Simulation summary

1. dissociative attachment of a free electron to TaH5 (gas phase, products TaH4⁻ and H): PBE0-D3(BJ)//ωB97X-D3(BJ) (remark: not checked against measurements) thermochemical threshold energy at 0 K 1.30 eV
2. the gas-phase dissociative ionization e⁻ + TaOI2 → TaI2⁺ + O + 2 e⁻: CCSD(T)//ωB97X-D3(BJ) (remark: not checked against measurements) thermochemical threshold energy at 0 K 15.57 eV
3. gas-phase dissociative electron attachment e⁻ + MoCp(NO) → MoCp + NO⁻: ωB97M-V//ωB97X-D3(BJ) (remark: not checked against measurements; a ground state's spin is unsure; spin-contaminated) thermochemical threshold energy at 0 K 3.01 eV
4. dissociative electron attachment to gas-phase CFBr3 yielding Br⁻ and CFBr2: PBE0-D3(BJ)//ωB97X-D3(BJ) (remark: not checked against measurements) thermochemical threshold energy at 0 K -0.84 eV